{"compound": "AlGaInAs3(010) surface", "space_group": "Imm2", "system": "t_film = 8.2 Å", "method": "PBEsol", "γ_surf [J m⁻²]": 0.7}
{"compound": "ThSbTe(100) surface", "space_group": "P4/nmm", "system": "t_film = 8.8 Å", "method": "r2SCAN+SOC", "conduction band minimum below the vacuum level [eV]": 3.9}